DFT results

crystal  space group  case  theory  remark  energy of substitution [eV]
rhombohedral Nb7Pt  #166  Pd_Pt, 1 out of 4  r2SCAN-L  doubtful: it includes the strain energy of another functional's geometry  0.96